Simulation summary

When C on Si's site next to N on C's site in 3C-SiC (F-43m) (3C polytype, charge +1, C3v symmetry) is calculated with PBEsol at r2SCAN's lattice, the ⟨d(C–C)⟩ over 3 C neighbors of the defect C is 1.528 angstrom and the average N–Si bond length over 3 bonds to the defect N is 1.792 angstrom.